Simulation summary

At the HSE06 level, interstitial P in h-BN (P63/mmc) (with the pure elements as reservoirs) (remark: a lower state may be missing; not checked against measurements) shows a formation energy with Fermi level at valence band top (charge -1) of 8.65 eV and a formation energy with Fermi level at valence band top (charge -2) of 13.57 eV.